formula  space group  theory  remark  E_form [eV per atom]
HfZr₂Ta₂N₅  R3̄m, no. 166  rSCAN  doubtful: it includes the strain energy of another functional's geometry  -1.63